crystal  space group  case  method  remark  result
cubic RhPbRbF₆  F4̄3m, No. 216  -  DFT (PBEsol)  -  average volume per atom 14.7 Å³/atom
tetragonal CoPtGeSi  P4mm, No. 99  cell parameters taken from PtTiGeSi  rSCAN  -  net magnetization 0.20 μ_B/atom
orthorhombic CoZrGe  Pnma, No. 62  +2% uniaxial deformation along [010], cell otherwise fixed  DFT (PBEsol)  -  electronic density of states near the Fermi level (within about 0.4 eV) 0.745 states/eV per atom; strain energy 5.132 meV atom⁻¹; uniaxial tensile stress (negative in compression) 5.179 GPa
orthorhombic Ag₃TeSe₄  Cmmm, No. 65  +1% uniaxial deformation along [001], cell otherwise fixed  r2SCAN meta-GGA  -  nearest-neighbor distance averaged over all atoms 2.801 Å; smallest first-neighbour distance of tellurium 2.804 Å; maximum first-shell bond length around tellurium 2.818 Å
rhombohedral Ni₄SrO₈  R3̄m, No. 166  -  SCAN+rVV10  doubtful: it includes the strain energy of another functional's geometry  formation energy from the elements -1.51 eV per atom
VIrGe  P-42m  -  GAM  -  average volume per atom 16.9 Å³/atom
monoclinic Lu₃Y₂LaO₉  Cm, No. 8  -  mBJ  -  effective mass of electrons 2.09 m₀
Sc3O  P6322  +1.5% biaxial strain in the (0001) plane  HSE06 hybrid DFT  -  computed band-gap energy 0.00 eV